Computed values

1. MoCp(CO)2(NO) adsorbed on Mo(111): r²SCAN+rVV10//rev-vdW-DF2 (remark: the same calculation in rev-vdW-DF2 missed its lab check) adsorption energy (negative if bound) -6.23 eV, formation energy (against Mo(s), CH4(g), H2O(g), NH3(g) and H2(g)) 7.21 eV
2. Ge-doped monoclinic ZrO2 (P21/c) with 6.25% of cation sites substituted, in-plane cell vectors of the polar phase's (111) plane scaled by +2% biaxial strain, own orientation of lowest energy, one special quasi-random Zr30Ge2O64 cell: r²SCAN+rVV10 effective coordination number of Ge 5.7, mean bond length of Ge 1.936 Å, effective coordination number of Zr 6.6, mean bond length of Zr 2.136 Å, effective coordination number of O 3.3, mean bond length of O 2.117 Å
3. 4H-silicon carbide (P63mc, No. 186), Y atom occupying a C lattice site, substitutional site 2a, coordination number 4 with Si ligands, mean bond length at the site 1.89 Å: DFT-r2SCAN unpaired electrons (charge +5) 0.0, unpaired electrons (charge +4) 1, unpaired electrons (charge +3) 0.0, unpaired electrons (charge +2) 1, unpaired electrons (charge +1) 0.0, unpaired electrons (charge -1) 0.0
4. monoclinic HfO2 (P21/c), interstitial N, charge 0, spin 1/2, about C1 symmetry, nucleus: O with 3 Hf at 2.04 to 2.16 Å, 2.5 Å from the atom with the most spin: r²SCAN on HSE06 geometries quadrupole coupling eQVzz/h of ¹⁷O 0.72 MHz, net spin on the atom (in its Voronoi cell) 0.056 electrons
5. Ni in fcc Ag: grain-boundary diffusion, Σ9 (221)[1-10] symmetric tilt: DFT-PBEsol (remark: the same calculation in r2SCAN missed its lab check; may depend on the cell's width) activation energy in the easiest direction minus the bulk's -1.15 eV, activation energy in the easiest direction minus the bulk's, plus the segregation energy -1.20 eV
6. IrCl(CO)3* + Zn(C2H5)* → Zn(C2H5)Cl* + Ir(CO)3* on Ir(111): harmonic transition-state theory on RPBE//rev-vdW-DF2 (remark: no saddle, and the path may rise further) log10 of the forward rate constant in s⁻¹ (200 °C, per site at unit coverages) 13.0, log10 of the forward rate constant in s⁻¹ (300 °C, per site at unit coverages) 13.1, log10 of the forward rate constant in s⁻¹ (400 °C, per site at unit coverages) 13.1
7. a-InGaZnO4, In atom (bonded to 6 O; 2.67 Å from the defect) at interstitial H (charge -1; as a hydroxyl; nearest metals Ga at 2.5 Å, In at 2.7 Å, In at 2.9 Å, In at 2.9 Å and Zn at 3.0 Å): LAK on r²SCAN geometries (remark: such values missed their lab check, which had only other elements; a learned potential made the glass; it may ionize in a larger cell; metals trap two of the electrons, and in HSE06 such forms are almost never as stable as charge +1; includes a lasting rearrangement of the glass) quadrupole coupling C_Q of ¹¹⁵In -211 MHz
8. monoclinic Hf0.5Zr0.5O2 (P21/c) with 6.25% of its metal sites occupied by Sn and 3.12% of its O sites empty, the vacancies being uncompensated, zero pressure, one Hf15Zr15Sn2O62 SQS: r²SCAN+rVV10 (remark: not checked against measurements) mean static permittivity (at fixed strain) 19.8, mean optical permittivity 4.94, lowest principal static permittivity (at fixed strain) 16.6, middle principal static permittivity (at fixed strain) 20.6, highest principal static permittivity (at fixed strain) 22.1
9. C2H2 on Si-terminated Mo3Si(110): optB88-vdW//rev-vdW-DF2 (remark: the same calculation in rev-vdW-DF2 missed its lab check on binding energies) harmonic free energy of adsorption at 10 Pa (200 °C) -0.95 eV, harmonic free energy of adsorption at 10 Pa (300 °C) -0.69 eV, harmonic free energy of adsorption at 10 Pa (400 °C) -0.43 eV
10. fluorinated monoclinic ZrO2(001), with 7.5 bridging F per nm², after adsorbing 5.6 HF per nm², 1.07 nm² cell: rev-vdW-DF2//r²SCAN+rVV10 (remark: a rebuilt layer, which a real surface needn't reach) shift of the vacuum level from the unmodified surface (against the potential deep in the slab) -0.08 eV
11. α-cristobalite SiO2(101) with 4.9 single Si-OH groups per nm², reaction O-HfCl3* + H2 → O-HfHCl2* + HCl (co-reactant's ligand exchange; following O-H* + HfCl4 → O-HfCl3* + HCl; the grafted Hf is bonded to one O and one OH of the surface), 1.63 nm² supercell: r²SCAN+rVV10 H-Cl distance at the transition state (a bond that the reaction forms) 1.46 Å, Hf-H distance at the transition state (a bond that the reaction forms) 1.90 Å, H-H distance at the transition state (a bond that the reaction breaks) 1.09 Å, Hf-Cl distance at the transition state (a bond that the reaction breaks) 3.50 Å, lower bound on the transition state's imaginary frequency 97 cm-1
12. amorphous TiO2 with 4.1 OH per nm², reaction Mo(MeCp)(CO)2(NO) → Mo(MeCp)(CO)(NO)* + CO (Mo(MeCp)(CO)2(NO) = dicarbonyl(methylcyclopentadienyl)(nitrosyl)molybdenum), 1.46 nm² cell, gas at 10 Pa: transition-state theory on HSE06-D3(BJ)//r²SCAN+rVV10 (remark: r2SCAN+rVV10 missed its lab check on sticking probabilities; one patch of a glass that a learned potential made; with estimated vibrations) log10 of the rate constant of the reaction from the adsorbed state in s⁻¹ (250 °C) -2.2
13. wurtzite zinc oxide (P63mc, No. 186), migration of the Ag interstitial, path: the lowest for long-range travel within one plane, charge +1: DFT-PBEsol (remark: not checked against measurements) migration barrier 0.42 eV
14. diamond cubic silicon (Fd-3m, No. 227), interstitial Nb atom, charge +1, spin 1, about C3v symmetry, nucleus: Si with 4 Si at 2.35 to 2.44 Å and 1 Nb at 2.75 Å, 2.75 Å from the atom with the most spin, mean of 3 alike: DFT-HSE06 (remark: sensitive to the k-mesh; the isotropic part lacks core polarization) principal ²⁹Si hyperfine value (smallest in size) 2.68 MHz, principal ²⁹Si hyperfine value (middle in size) 3.30 MHz, principal ²⁹Si hyperfine value (largest in size) -18.9 MHz
15. SiH3 on clean Cu(111), 1.14 intact molecules per nm²: RPBE shortest bond from adsorbate Si to surface Cu 2.47 Å
16. gas-phase reaction Al(hfac)I2 → Al(hfac)I + I, hfac: hexafluoroacetylacetonate: a collision-limit estimate on r²SCAN-D4//PBE0-D3(BJ) with Lindemann falloff (remark: not checked against measurements) log10 of an upper bound on the rate constant in s⁻¹ (300 °C, in 100 Pa of N2) -8.3
17. gas-phase EI fragmentation pathway SnClI3 + e⁻ → SnI3 + Cl⁺ + 2e⁻: CCSD(T)//ωB97X-D3(BJ) (remark: not checked against measurements) thermochemical threshold energy at 0 K 16.30 eV
18. second transition state in the aqueous cleavage of the Si-N bond of Si(NHSiH3)F2-NHSiH3 (a cluster model of silicon nitride) by F⁻, 3 further explicit waters, etchant at 1 mol/L, associative path; at this point: 2 H transfers: B3LYP-D4/C-PCM Si-N distance (bond to the leaving group) 1.821 Å, magnitude of the imaginary frequency 1024 cm-1
19. a-Si3N4 surface bearing 4.3 NH2 groups and 4.3 NH groups per nm², MoO2Br2 adsorbed on a full inhibitor layer of acetylacetone (enol) (bound by Hacac + NH2* → C5H7O2* + NH3; 3.4 per nm²), less one molecule per cell,, 1.16 nm² slab cell, gas phase at 10 Pa: transition-state theory on optB88-vdW//r²SCAN+rVV10 (remark: not checked against measurements; one patch of a glass that a learned potential made; the slab has a lower form; with estimated vibrations) log10 of the equilibrium fractional coverage by the intact molecule, ignoring reactions (400 °C) -5.6
20. the aqueous cleavage of the Si-N bond of Si(NH2)2(OH)-NHSiH3 (a cluster model of silicon nitride) by H3PO4 with H3O⁺, 3 further explicit waters, etchant at 1 mol/L, its parts already together, associative path: ωB97M-V/SMD//B3LYP-D4 (remark: this method missed its lab check; no saddle was found, so a constrained structure stands in for it) Gibbs energy of the fourth transition state relative to the separated reactants (Si-N breaks, 25 °C) -46.6 kJ/mol
21. wurtzite BeO with Zn on 50% of the cation sites, stress-free, one quasi-random Be24Zn24O48 cell: DFT-HSE06 (remark: not checked against measurements) longitudinal sound speed along c at open circuit 7.94 km/s
22. SiMe4 adsorbed on bare Ru(0001), 0.99 intact molecules per nm²: r²SCAN+rVV10 net Bader charge on the adsorbate 0.01 e, work function change on adsorption -0.95 eV
23. titanium disilicide (Cmcm, No. 63), substrate-free layer, 0.9 nm thick, parallel to the (010) plane, slab of 6 atomic planes cleaved to leave Si 1.99 Å above the underlying Ti plane on each face, conduction along [100] at 300 K: PBEsol on rescaled r²SCAN geometries (remark: not checked against measurements) ballistic conductance per width 9.78 G₀/nm, ballistic conductance per cross-sectional area 0.846 ×10¹⁵ S/m², ratio to the bulk's ballistic conductance per area 2.23, ratio to the bulk's conductivity (at the same constant relaxation time) 1.76
24. bare W(110), reaction [C3H8N]* + HfCp(NMe2)3 → NMe2* + [C3H8N]Hf(C5H5)(NMe2)2* (HfCp(NMe2)3 = (cyclopentadienyl)tris(dimethylamido)hafnium) at a full inhibitor layer of trimethylamine (bound by NMe3 → C3H8N* + ½ H2; 3.4 per nm²), less one molecule per cell,, 1.48 nm² cell: r²SCAN+rVV10 (remark: not checked against measurements; a product has no bond to the surface, and might desorb) reaction energy (from the separated reactants to the adsorbed products) 0.12 eV
25. B1-phase Al0.75Sc0.25N with Ga occupying 8.33% of cation sites, zero pressure, one Al32Sc12Ga4N48 SQS: DFT-r2SCAN (remark: the same calculation in HSE06 missed its lab check) calculated band gap (counting any defect levels) 2.3 eV
26. Ba-substituted perovskite SrTiO3 (3 Ba on Sr sites per 4 formula units), lowest arrangement found, (001) film at 0% biaxial strain, space group Pm, pseudocubic axes a ≤ b: DFT-PBEsol (remark: the same calculation in r2SCAN+rVV10 missed its lab check; for one orientation of the dopants; the cell is polar, so this may be a frozen ferroelectric's response; r2SCAN+rVV10 missed a lab check of how strain shifts anatase's soft mode; omits the quantum motion that keeps real SrTiO3 non-polar) soft-mode frequency along a 155 cm-1, soft-mode frequency along b 155 cm-1, soft-mode frequency along c 157 cm-1, soft-mode share of the ionic permittivity along a 0.23, soft-mode share of the ionic permittivity along b 0.23, soft-mode share of the ionic permittivity along c 0.32
27. gaseous SH(OEt), name: ethoxohydridosulfur: ωB97X-D3(BJ) Hirshfeld charge on the S atom 0.02 e, Hirshfeld charge on the lone H on the central S 0.06 e, Hirshfeld charge on the ethoxo ligand -0.08 e
28. Si0.5Ge0.5(100)-(2×1):H (one H per dimer atom), etch step (*Ge)2(*SiH)GeH + Cl(g) → (*Ge)2(*SiH)Ge• + HCl(g) (Cl• taking H), cell area 1.22 nm²: HSE06-D3(BJ)//r²SCAN+rVV10 (remark: its k-points omit Γ, so the gap may be too wide; one random arrangement of the alloy) calculated gap of the thin slab with its surface states (before the step) 2.07 eV, highest occupied level of the slab (before the step, relative to vacuum) -5.27 eV, lowest unoccupied level of the slab (before the step, relative to vacuum) -3.20 eV, calculated gap of the thin slab with its surface states (after the step, with any gaseous product gone) 1.23 eV, highest occupied level of the slab (after the step, with any gaseous product gone, relative to vacuum) -5.14 eV, lowest unoccupied level of the slab (after the step, with any gaseous product gone, relative to vacuum) -3.91 eV
29. aluminum (Fm-3m, No. 225), close-packed A-step edge (square microfacet) on the (111) face, one atomic layer in height, derived from (335) without reconstruction, steps separated by terraces of width 9.0 Å: RPBE on rescaled PBEsol geometries (remark: the same calculation in r2SCAN+rVV10 missed its lab check; not converged with the slab's thickness or the k-mesh) step formation energy per period 224 meV, step formation energy per length 78.1 meV/Å
30. NbI5···SiH2 reactant complex on the gas-phase insertion pathway to Nb(SiH2I)I4, 2S+1 = 1: ωB97X-D3(BJ) Nb-I distance (bond that the reaction breaks) 2.83 Å, Nb-I Mayer bond order (bond that the reaction breaks) 0.74, Nb-Si distance (bond that the reaction forms) 3.23 Å, Nb-Si Mayer bond order (bond that the reaction forms) 0.31, Si-I distance (bond that the reaction forms) 2.59 Å, Si-I Mayer bond order (bond that the reaction forms) 0.77
31. Mg in place of one Rh atom 0.5 Å below the Si-terminated MnP-type RhSi(011) surface, axes b < a < c, Mg relaxes off the site: rev-vdW-DF2 (remark: this method missed its lab check on pure metals) substitution energy (Mg taken from solid Mg, Rh returned to solid Rh) 1.03 eV, segregation energy (from the like site 3.3 Å deep, negative if this site is favored) -0.63 eV
32. AuTe2I (Pmma, No. 51), r²SCAN geometry, b < c < a setting: r²SCAN + Boltzmann transport with a constant relaxation time (remark: this method missed its lab check on Hall coefficients for a constant mean free path; without dispersion, so weakly bound layers or chains may lie too far apart; its Fermi surface is small, so slight doping could change this greatly; so anisotropic that a polycrystal's value can lie far from the mean) ordinary weak-field Hall coefficient at 295 K (negative if electron-like) (field along a) 142 ×10⁻¹⁰ m³/C, ordinary weak-field Hall coefficient at 295 K (negative if electron-like) (field along b) -545 ×10⁻¹⁰ m³/C, ordinary weak-field Hall coefficient at 295 K (negative if electron-like) (field along c) -130 ×10⁻¹⁰ m³/C, ordinary weak-field Hall coefficient at 295 K (negative if electron-like) (averaged over directions) -178 ×10⁻¹⁰ m³/C